{"compound": "CCO* on O-precovered Mo(110), 10.7 O nm⁻²", "system": "1.12 nm² cell", "method": "rev-vdW-DF2", "remark": "the layer has a lower arrangement that the search missed", "net Bader charge on the adsorbate [e]": -0.76, "work function change on adsorption [eV]": 0.17, "highest harmonic wavenumber of the adsorbate [cm-1]": 2111}
{"compound": "CH2CHCH2* on O-precovered Ir(211), 3.7 O nm⁻²", "system": "1.09 nm² cell", "method": "rev-vdW-DF2", "net Bader charge on the adsorbate [e]": 0.05, "work function change on adsorption [eV]": -0.57, "highest harmonic wavenumber of the adsorbate [cm-1]": 3100}
{"compound": "Ni(CH3C(O)CC(CH3)O) on the Al/Ni-terminated NiAl(110) surface", "method": "rev-vdW-DF2", "net Bader charge on the adsorbate [e]": -1.72, "work function change on adsorption (one adsorbate per 0.94 nm²) [eV]": -1.00, "highest harmonic wavenumber of the adsorbate [cm-1]": 3068}
{"compound": "GeMe4 adsorbed on α-cristobalite SiO2(101) with 4.9 single silanols per nm²", "system": "coverage 0.61 per nm², intact", "method": "r2SCAN+rVV10", "net Bader charge on the adsorbate [e]": 0.03, "vacuum level shift on adsorption [eV]": -0.12}
{"compound": "ZnEt2 adsorbed on hydroxylated monoclinic HfO2(-111), with 2.3 terminal OH, 2.3 bridging OH and 2.3 H2O per nm²", "system": "coverage 0.76 per nm², intact", "method": "r2SCAN+rVV10", "net Bader charge on the adsorbate [e]": -0.03, "vacuum level shift on adsorption [eV]": -0.01}
{"compound": "SiH(NMe2)3 adsorbed on Si(111), with one H on each top Si atom", "system": "coverage 0.87 per nm², intact", "method": "r2SCAN+rVV10", "net Bader charge on the adsorbate [e]": -0.01, "vacuum level shift on adsorption [eV]": -0.33}
{"compound": "H2O_ad on the Si termination of tetragonal MoSi2(112) already bearing O adatoms at an areal density of 14.5 nm⁻²", "system": "1.24 nm² cell", "method": "rev-vdW-DF2", "remark": "the surface itself rearranges; the layer has a lower arrangement that the search missed; may include a further rebuilding of the surface", "net Bader charge on the adsorbate [e]": -0.04, "work function change on adsorption [eV]": -0.20, "highest harmonic wavenumber of the adsorbate [cm-1]": 3220}
{"compound": "SiH4 adsorbed on GaN(0001), with H on three in four of the top Ga atoms", "system": "coverage 0.95 per nm², intact", "method": "r2SCAN+rVV10", "remark": "the slab has an unscreened polarization field", "net Bader charge on the adsorbate [e]": 0.07, "vacuum level shift on adsorption [eV]": -0.66}
{"compound": "benzene adsorbed on bare θ-TaN(0001), ending in Ta", "system": "coverage 1.12 per nm², intact", "method": "r2SCAN+rVV10", "remark": "the surface is metastable, as it has a lower form", "net Bader charge on the adsorbate [e]": -2.62, "work function change on adsorption [eV]": -1.68}
{"compound": "MeOH adsorbed on Ru(0001), with a full layer of H in fcc hollows", "system": "coverage 0.99 per nm², intact", "method": "r2SCAN+rVV10", "net Bader charge on the adsorbate [e]": 0.01, "work function change on adsorption [eV]": -0.43}
{"compound": "dicobalt hexacarbonyl tert-butylacetylene adsorbed on amorphous Si3N4 with 4.3 NH2 and 4.3 NH per nm²", "system": "coverage 0.43 per nm², intact", "method": "r2SCAN+rVV10", "remark": "one small patch, and a learned potential made the glass; the surface is metastable, as it has a lower form", "net Bader charge on the adsorbate [e]": -0.04, "vacuum level shift on adsorption [eV]": 0.22}
{"compound": "atomic Br adsorbed on hydroxylated α-Al2O3(0001), with 15.3 bridging OH per nm²", "system": "coverage 0.73 per nm²", "method": "r2SCAN+rVV10", "net Bader charge on the adsorbate [e]": -0.26, "vacuum level shift on adsorption [eV]": 0.55, "magnitude of the adsorbate's Hirshfeld spin moment [μB]": 0.65}